Computed values

Within PET-MAD-S 1.6 (machine-learned potential), Ir7Ga in Fm-3m is found to have a shear modulus (Hill average) of 156.3 GPa, a Young's modulus (Hill average) of 393.3 GPa, an elastic constant C11 of 424.0 GPa, an elastic constant C12 of 193.9 GPa, an elastic constant C44 of 192.0 GPa and a Poisson's ratio (Hill average) of 0.258.